Relaxed structures from a DFT study of Te on Ge's site at the 30° Shockley partial in Ge (Fd-3m)

They can include metastable forms and reference structures, such as a clean host or a free molecule. Learned potentials proposed many of the starting structures, and made any amorphous part.

The defect in the dipole's cell (Ge575Te, charge -2), relaxed in r2SCAN:
576
Lattice="21.4749 -19.7064 0.976 20.3655 19.7064 -0.8394 0 0 16.0607" pbc="T T T"
Ge 12.502 6.94 -0.28
Ge 12.515 9.424 -0.332
Ge 28.769 10.255 -0.28
Ge 17.223 6.144 -0.156
Ge 26.49 6.964 -0.192
Ge 26.47 9.414 -0.199
Ge 14.856 10.234 -0.208
Ge 14.886 12.704 -0.186
Ge 17.278 3.686 -0.084
Ge 24.242 3.687 -0.076
Ge 24.185 6.14 -0.136
Ge 19.544 6.959 -0.128
Ge 19.526 9.417 -0.143
Ge 21.845 10.235 -0.141
Ge 21.855 12.693 -0.112
Ge 17.225 13.517 -0.118
Ge 24.169 13.515 -0.142
Ge 24.209 15.972 -0.073
Ge 21.94 2.861 -0.047
Ge 17.292 15.978 -0.034
Ge 19.629 16.809 -0.014
Ge 19.742 -0.417 0.091
Ge 15.196 0.405 0.082
Ge 22.039 0.405 0.07
Ge 12.933 -0.431 0.167
Ge 12.97 -2.901 0.294
Ge 26.88 -2.858 0.26
Ge 29.336 -6.94 0.419
Ge 10.746 -6.301 0.459
Ge 31.675 -6.082 0.535
Ge 10.741 -3.895 0.461
Ge 31.68 -3.582 0.453
Ge 8.409 -7.022 0.584
Ge 6.144 -2.894 0.703
Ge 34.082 -2.892 0.875
Ge 6.202 -0.41 0.875
Te 32.24 0.616 0.868
Ge 3.947 0.428 0.974
Ge 41.298 -0.425 1.118
Ge 39.012 0.415 1.176
Ge 4.229 2.886 1.189
Ge 34.582 -0.475 1.275
Ge 6.595 3.686 1.268
Ge 6.646 6.153 1.362
Ge 34.616 3.77 1.462
Ge 34.586 6.215 1.524
Ge 32.27 3.152 1.642
Ge 8.994 6.942 1.579
Ge 11.345 10.273 1.648
Ge 29.949 7.015 1.671
Ge 29.94 9.453 1.7
Ge 9.599 -0.652 1.799
Ge 11.435 2.808 1.758
Ge 13.753 3.669 1.845
Ge 13.71 6.135 1.754
Ge 27.661 6.153 1.803
Ge 16.038 6.959 1.836
Ge 16.03 9.423 1.814
Ge 25.312 10.229 1.82
Ge 25.314 12.678 1.845
Ge 18.458 2.862 1.946
Ge 25.417 2.867 1.93
Ge 27.713 3.698 1.861
Ge 20.711 6.137 1.888
Ge 23.024 6.956 1.874
Ge 23.002 9.41 1.861
Ge 18.359 10.237 1.862
Ge 18.378 12.698 1.892
Ge 20.703 13.519 1.907
Ge 25.538 0.412 2.035
Ge 20.769 3.681 1.95
Ge 20.759 15.977 1.985
Ge 23.08 16.808 1.961
Ge 16.284 -0.421 2.142
Ge 23.242 -0.418 2.071
Ge 30.065 -0.41 2.063
Ge 11.748 0.384 2.149
Ge 18.583 0.408 2.098
Ge 18.762 -16.818 2.185
Ge 21.085 -15.987 2.163
Ge 21.137 -13.527 2.241
Ge 21.066 -3.691 2.207
Ge 16.419 -2.877 2.228
Ge 23.377 -2.872 2.213
Ge 16.53 -12.686 2.294
Ge 23.463 -12.707 2.257
Ge 16.525 -10.237 2.325
Ge 23.483 -10.244 2.288
Ge 18.836 -9.42 2.286
Ge 25.813 -9.427 2.338
Ge 18.812 -6.965 2.277
Ge 25.806 -6.959 2.317
Ge 14.172 -6.166 2.349
Ge 21.125 -6.147 2.265
Ge 14.128 -3.713 2.297
Ge 28.097 -3.655 2.311
Ge 28.138 -6.129 2.4
Ge 9.583 -3.009 2.436
Ge 30.447 -2.833 2.423
Ge 30.492 -10.279 2.508
Ge 11.894 -9.461 2.452
Ge 11.881 -7.022 2.479
Ge 32.842 -6.946 2.584
Ge 7.255 -6.216 2.611
Ge 7.279 -3.778 2.656
Ge 35.196 -6.174 2.792
Ge 7.573 0.376 2.799
Ge 35.253 -3.711 2.897
Ge 37.612 -2.895 2.959
Ge 2.837 -0.427 2.977
Ge 0.554 0.417 3.039
Ge 37.853 -0.429 3.169
Ge 7.798 2.827 3.255
Ge 35.587 0.423 3.36
Ge 35.68 2.899 3.46
Ge 10.173 6.078 3.622
Ge 33.429 6.999 3.56
Ge 10.167 3.583 3.694
Ge 31.108 6.225 3.654
Ge 12.507 6.939 3.733
Ge 12.515 9.423 3.684
Ge 28.785 10.24 3.734
Ge 31.124 3.792 3.753
Ge 26.502 6.966 3.822
Ge 26.477 9.417 3.814
Ge 14.852 10.24 3.812
Ge 14.877 12.711 3.841
Ge 14.95 2.854 3.896
Ge 28.865 2.881 3.871
Ge 17.271 3.678 3.933
Ge 24.254 3.684 3.937
Ge 17.216 6.138 3.86
Ge 24.197 6.139 3.878
Ge 19.538 6.956 3.887
Ge 19.525 9.416 3.871
Ge 21.845 10.236 3.872
Ge 21.862 12.695 3.9
Ge 17.215 13.522 3.903
Ge 24.18 13.516 3.87
Ge 24.23 15.975 3.937
Ge 21.951 2.861 3.965
Ge 17.275 15.983 3.991
Ge 19.611 16.81 4.007
Ge 19.788 -0.416 4.094
Ge 26.686 -0.407 4.066
Ge 15.071 0.401 4.13
Ge 22.083 0.406 4.073
Ge 28.982 0.431 4.122
Ge 22.217 -16.818 4.161
Ge 17.626 -15.983 4.218
Ge 24.555 -15.989 4.183
Ge 17.591 -3.698 4.233
Ge 24.564 -3.692 4.24
Ge 19.893 -2.872 4.204
Ge 12.765 -0.459 4.244
Ge 17.664 -13.526 4.288
Ge 24.617 -13.528 4.267
Ge 19.98 -12.704 4.259
Ge 26.956 -12.715 4.335
Ge 19.992 -10.245 4.29
Ge 15.364 -9.429 4.346
Ge 22.312 -9.427 4.293
Ge 15.343 -6.978 4.342
Ge 22.294 -6.968 4.28
Ge 17.648 -6.153 4.287
Ge 24.617 -6.151 4.31
Ge 12.972 -2.905 4.316
Ge 26.88 -2.857 4.284
Ge 13.065 -10.274 4.423
Ge 26.985 -10.245 4.359
Ge 29.335 -6.943 4.437
Ge 29.323 -9.428 4.487
Ge 10.7 -6.174 4.484
Ge 10.684 -3.711 4.493
Ge 31.697 -3.592 4.512
Ge 8.407 -7.021 4.601
Ge 31.672 -6.085 4.554
Ge 6.187 -2.924 4.708
Ge 6.402 -0.459 4.821
Ge 32.15 0.579 4.766
Ge 34.083 -2.838 4.891
Ge 4.1 0.408 4.939
Ge 41.222 -0.425 5.163
Ge 38.932 0.413 5.236
Ge 4.252 2.877 5.192
Ge 34.311 -0.392 5.29
Ge 6.61 3.678 5.263
Ge 6.655 6.148 5.366
Ge 34.545 3.761 5.49
Ge 34.577 6.198 5.549
Ge 9 6.941 5.589
Ge 32.29 2.861 5.663
Ge 29.964 6.985 5.71
Ge 29.948 9.43 5.721
Ge 11.345 10.273 5.664
Ge 11.405 2.791 5.787
Ge 13.699 6.123 5.773
Ge 27.662 6.152 5.822
Ge 16.029 9.416 5.827
Ge 25.312 10.225 5.833
Ge 13.735 3.652 5.866
Ge 27.708 3.702 5.881
Ge 20.714 6.136 5.898
Ge 16.031 6.95 5.852
Ge 23.025 6.955 5.884
Ge 23.001 9.408 5.873
Ge 18.358 10.234 5.875
Ge 18.382 12.695 5.901
Ge 25.31 12.673 5.864
Ge 20.708 13.518 5.916
Ge 18.464 2.862 5.956
Ge 25.416 2.864 5.952
Ge 20.773 3.681 5.96
Ge 20.768 15.977 5.99
Ge 23.091 16.81 5.965
Ge 16.32 -0.424 6.105
Ge 23.231 -0.419 6.105
Ge 30.314 -0.351 6.097
Ge 18.608 0.407 6.078
Ge 25.527 0.407 6.073
Ge 18.746 -16.82 6.21
Ge 21.071 -15.988 6.184
Ge 21.064 -3.693 6.223
Ge 16.423 -2.879 6.234
Ge 23.374 -2.874 6.228
Ge 21.128 -13.528 6.259
Ge 16.518 -12.693 6.312
Ge 23.454 -12.705 6.275
Ge 16.522 -10.243 6.343
Ge 23.477 -10.245 6.304
Ge 18.832 -9.423 6.304
Ge 18.809 -6.968 6.296
Ge 25.802 -6.965 6.333
Ge 21.122 -6.149 6.283
Ge 14.134 -3.719 6.317
Ge 28.099 -3.668 6.328
Ge 11.58 0.36 6.271
Ge 11.896 -9.471 6.437
Ge 25.807 -9.43 6.355
Ge 11.886 -7.033 6.44
Ge 14.177 -6.172 6.356
Ge 28.131 -6.136 6.414
Ge 30.417 -2.797 6.432
Ge 30.493 -10.28 6.522
Ge 32.839 -6.948 6.6
Ge 7.248 -6.222 6.631
Ge 9.55 -2.998 6.584
Ge 7.257 -3.786 6.703
Ge 35.183 -6.15 6.815
Ge 35.229 -3.679 6.911
Ge 2.897 -0.422 6.928
Ge 7.395 0.415 6.92
Ge 37.59 -2.884 6.984
Ge 0.608 0.416 7.001
Ge 37.741 -0.416 7.235
Ge 9.532 -0.646 7.259
Ge 35.435 0.439 7.345
Ge 7.764 2.849 7.287
Ge 35.653 2.904 7.467
Ge 10.166 6.083 7.641
Ge 33.421 7.01 7.578
Ge 10.151 3.59 7.715
Ge 31.154 3.704 7.696
Ge 31.128 6.16 7.695
Ge 12.503 6.939 7.75
Ge 12.516 9.422 7.697
Ge 28.775 10.242 7.736
Ge 26.494 6.963 7.835
Ge 26.472 9.411 7.828
Ge 14.854 10.238 7.822
Ge 14.883 12.708 7.842
Ge 14.965 2.853 7.905
Ge 28.867 2.887 7.889
Ge 17.279 3.684 7.944
Ge 24.243 3.684 7.95
Ge 17.223 6.142 7.872
Ge 24.188 6.138 7.891
Ge 19.544 6.958 7.899
Ge 19.527 9.416 7.884
Ge 21.845 10.235 7.886
Ge 21.857 12.692 7.915
Ge 17.223 13.519 7.91
Ge 24.171 13.514 7.885
Ge 29.012 0.436 8.015
Ge 21.941 2.859 7.98
Ge 17.289 15.98 7.99
Ge 24.212 15.971 7.954
Ge 19.628 16.809 8.014
Ge 19.744 -0.418 8.116
Ge 26.724 -0.414 8.083
Ge 15.196 0.404 8.111
Ge 22.043 0.404 8.091
Ge 22.229 -16.819 8.167
Ge 17.607 -15.986 8.241
Ge 24.566 -15.991 8.185
Ge 19.886 -2.873 8.22
Ge 12.934 -0.432 8.196
Ge 17.656 -13.529 8.305
Ge 24.622 -13.53 8.274
Ge 19.974 -12.706 8.276
Ge 26.962 -12.724 8.345
Ge 19.99 -10.248 8.306
Ge 22.31 -9.428 8.31
Ge 22.295 -6.969 8.296
Ge 17.637 -6.151 8.304
Ge 24.616 -6.151 8.324
Ge 17.584 -3.695 8.25
Ge 24.56 -3.692 8.255
Ge 12.97 -2.903 8.323
Ge 26.878 -2.866 8.295
Ge 26.985 -10.252 8.372
Ge 13.047 -10.25 8.444
Ge 15.357 -9.432 8.363
Ge 15.333 -6.981 8.36
Ge 29.322 -9.432 8.502
Ge 29.328 -6.949 8.453
Ge 10.747 -6.304 8.487
Ge 10.741 -3.897 8.489
Ge 31.665 -3.6 8.504
Ge 8.413 -7.031 8.605
Ge 31.664 -6.091 8.569
Ge 6.145 -2.892 8.729
Ge 34.036 -2.831 8.92
Ge 6.208 -0.409 8.898
Ge 3.955 0.43 8.994
Ge 41.301 -0.426 9.139
Ge 39.015 0.414 9.191
Ge 4.231 2.887 9.216
Ge 6.598 3.686 9.297
Ge 34.255 -0.379 9.374
Ge 6.647 6.153 9.391
Ge 34.556 3.763 9.516
Ge 34.578 6.202 9.562
Ge 8.995 6.941 9.609
Ge 32.25 2.998 9.75
Ge 29.948 7.02 9.692
Ge 29.938 9.455 9.723
Ge 11.347 10.269 9.678
Ge 9.6 -0.652 9.826
Ge 11.436 2.808 9.787
Ge 13.711 6.134 9.783
Ge 27.659 6.16 9.834
Ge 16.032 9.42 9.84
Ge 25.313 10.23 9.846
Ge 13.754 3.668 9.875
Ge 27.701 3.709 9.89
Ge 20.711 6.137 9.915
Ge 16.039 6.956 9.864
Ge 23.023 6.957 9.9
Ge 23.002 9.411 9.889
Ge 18.36 10.235 9.889
Ge 18.382 12.695 9.916
Ge 25.315 12.678 9.872
Ge 20.707 13.516 9.933
Ge 18.458 2.861 9.975
Ge 25.41 2.869 9.96
Ge 20.768 3.681 9.977
Ge 20.765 15.974 10.008
Ge 23.085 16.807 9.987
Ge 23.226 -0.419 10.099
Ge 30.078 -0.392 10.075
Ge 18.582 0.407 10.123
Ge 25.516 0.412 10.058
Ge 18.764 -16.82 10.213
Ge 21.084 -15.987 10.192
Ge 21.062 -3.693 10.237
Ge 23.37 -2.873 10.241
Ge 16.284 -0.421 10.169
Ge 11.749 0.383 10.177
Ge 21.135 -13.529 10.27
Ge 16.519 -12.69 10.33
Ge 23.461 -12.71 10.287
Ge 23.478 -10.248 10.318
Ge 18.832 -9.422 10.317
Ge 18.81 -6.967 10.307
Ge 25.797 -6.969 10.349
Ge 21.122 -6.149 10.296
Ge 14.128 -3.713 10.327
Ge 28.08 -3.678 10.344
Ge 16.419 -2.877 10.257
Ge 16.522 -10.24 10.358
Ge 25.807 -9.433 10.368
Ge 14.172 -6.166 10.378
Ge 28.125 -6.144 10.432
Ge 30.398 -2.817 10.438
Ge 32.235 0.645 10.402
Ge 30.492 -10.279 10.538
Ge 11.892 -9.459 10.482
Ge 11.881 -7.021 10.509
Ge 9.583 -3.009 10.464
Ge 32.844 -6.952 10.609
Ge 7.255 -6.215 10.631
Ge 7.279 -3.777 10.68
Ge 35.194 -6.162 10.816
Ge 7.573 0.376 10.827
Ge 35.244 -3.695 10.903
Ge 37.614 -2.896 10.983
Ge 2.855 -0.428 10.996
Ge 0.58 0.417 11.049
Ge 37.894 -0.437 11.19
Ge 35.632 0.398 11.294
Ge 7.798 2.827 11.285
Ge 35.696 2.882 11.466
Ge 33.424 7.012 11.589
Ge 10.168 3.582 11.723
Ge 31.093 3.889 11.717
Ge 10.173 6.078 11.653
Ge 31.085 6.296 11.708
Ge 12.516 9.421 11.714
Ge 12.509 6.937 11.764
Ge 26.494 6.975 11.848
Ge 26.473 9.425 11.844
Ge 14.855 10.236 11.836
Ge 28.777 10.258 11.751
Ge 14.95 2.854 11.926
Ge 28.861 2.894 11.892
Ge 17.217 6.138 11.89
Ge 24.191 6.143 11.906
Ge 19.539 6.956 11.916
Ge 19.526 9.416 11.9
Ge 21.846 10.236 11.902
Ge 14.883 12.706 11.856
Ge 21.863 12.694 11.929
Ge 17.223 13.513 11.927
Ge 24.181 13.516 11.9
Ge 28.884 0.424 12.036
Ge 21.944 2.863 11.995
Ge 17.272 3.678 11.963
Ge 24.245 3.689 11.963
Ge 17.287 15.973 12.007
Ge 24.231 15.974 11.966
Ge 19.621 16.806 12.03
Ge 19.778 -0.416 12.123
Ge 26.621 -0.413 12.106
Ge 22.069 0.409 12.099
Ge 22.225 -16.818 12.186
Ge 17.632 -15.982 12.245
Ge 24.56 -15.987 12.211
Ge 19.891 -2.871 12.235
Ge 15.072 0.401 12.16
Ge 17.668 -13.525 12.315
Ge 24.62 -13.527 12.296
Ge 19.983 -12.703 12.288
Ge 19.991 -10.245 12.32
Ge 22.31 -9.428 12.323
Ge 22.291 -6.969 12.311
Ge 17.648 -6.151 12.317
Ge 24.612 -6.154 12.34
Ge 17.59 -3.697 12.264
Ge 24.551 -3.695 12.271
Ge 12.972 -2.903 12.346
Ge 26.864 -2.861 12.31
Ge 12.765 -0.458 12.274
Ge 26.958 -12.715 12.365
Ge 26.985 -10.245 12.389
Ge 15.364 -9.423 12.376
Ge 15.343 -6.974 12.372
Ge 13.065 -10.264 12.457
Ge 29.324 -9.429 12.518
Ge 29.334 -6.946 12.466
Ge 10.698 -6.169 12.513
Ge 10.684 -3.708 12.523
Ge 31.687 -3.597 12.505
Ge 8.402 -7.008 12.624
Ge 31.673 -6.09 12.576
Ge 6.189 -2.926 12.737
Ge 34.08 -2.859 12.914
Ge 6.402 -0.46 12.852
Ge 4.101 0.407 12.97
Ge 32.292 0.642 12.978
Ge 41.276 -0.43 13.173
Ge 39.009 0.418 13.221
Ge 4.253 2.877 13.223
Ge 34.446 -0.423 13.279
Ge 6.611 3.678 13.294
Ge 6.656 6.149 13.397
Ge 34.584 3.776 13.494
Ge 32.284 3.006 13.627
Ge 34.59 6.213 13.571
Ge 9.001 6.941 13.62
Ge 29.927 7.059 13.729
Ge 11.347 10.273 13.694
Ge 11.404 2.791 13.819
Ge 13.7 6.123 13.804
Ge 29.931 9.484 13.751
Ge 13.735 3.651 13.896
Ge 27.697 3.71 13.896
Ge 20.712 6.138 13.93
Ge 27.651 6.165 13.85
Ge 16.032 6.95 13.881
Ge 23.024 6.957 13.915
Ge 16.029 9.415 13.856
Ge 23 9.41 13.905
Ge 18.359 10.232 13.906
Ge 25.31 10.227 13.866
Ge 18.384 12.694 13.932
Ge 25.308 12.675 13.896
Ge 20.71 13.517 13.947
Ge 30.224 -0.36 13.962
Ge 18.462 2.863 13.989
Ge 25.405 2.873 13.98
Ge 20.771 3.683 13.993
Ge 20.769 15.976 14.02
Ge 23.092 16.81 13.996
Ge 16.319 -0.422 14.137
Ge 23.203 -0.419 14.136
Ge 18.607 0.409 14.111
Ge 25.485 0.417 14.1
Ge 18.767 -16.817 14.227
Ge 21.086 -15.983 14.21
Ge 21.136 -13.524 14.287
Ge 16.529 -12.682 14.338
Ge 23.46 -12.701 14.305
Ge 23.481 -10.24 14.333
Ge 18.836 -9.418 14.334
Ge 18.81 -6.965 14.327
Ge 21.122 -6.148 14.314
Ge 14.134 -3.714 14.348
Ge 21.06 -3.692 14.255
Ge 16.424 -2.877 14.265
Ge 23.369 -2.872 14.26
Ge 11.578 0.36 14.302
Ge 16.526 -10.234 14.372
Ge 25.811 -9.424 14.385
Ge 25.806 -6.959 14.362
Ge 14.178 -6.166 14.386
Ge 28.138 -6.127 14.443
Ge 28.097 -3.655 14.35
Ge 30.426 -2.791 14.427
Ge 11.894 -9.459 14.467
Ge 11.886 -7.023 14.471
Ge 30.494 -10.279 14.553
Ge 32.844 -6.946 14.625
Ge 9.549 -2.997 14.616
Ge 7.247 -6.22 14.663
Ge 7.255 -3.785 14.735
Ge 35.196 -6.17 14.835
Ge 35.257 -3.704 14.918
Ge 37.618 -2.897 15.002
Ge 2.9 -0.423 14.965
Ge 0.613 0.416 15.037
Ge 7.39 0.413 14.955
Ge 37.87 -0.433 15.208
Ge 9.529 -0.645 15.293
Ge 35.604 0.423 15.297
Ge 7.762 2.848 15.32
Ge 35.684 2.896 15.467
Ge 33.427 7.023 15.598
Ge 10.149 3.59 15.747
Ge 31.118 3.811 15.667
Ge 10.165 6.083 15.672
Ge 31.107 6.247 15.69
Ge 14.964 2.853 15.938
Ge 28.864 2.896 15.898
Ge 28.997 0.435 15.991
Ge 26.699 -0.408 16.088
Ge 22.232 -16.818 16.198
Ge 24.569 -15.991 16.217
Ge 17.631 -15.982 16.26
Ge 17.666 -13.524 16.329
Ge 24.625 -13.528 16.305
Ge 19.983 -12.703 16.305
Ge 19.994 -10.245 16.335
Ge 22.314 -9.425 16.34
Ge 22.297 -6.966 16.326
Ge 17.639 -6.147 16.334
Ge 17.585 -3.692 16.282
Ge 24.562 -3.689 16.285
Ge 19.886 -2.871 16.253
Ge 26.964 -12.721 16.376
Ge 26.989 -10.248 16.402
Ge 15.362 -9.424 16.391
Ge 15.334 -6.975 16.39
Ge 24.62 -6.148 16.354
Ge 13.052 -10.239 16.471
Ge 29.326 -9.427 16.532
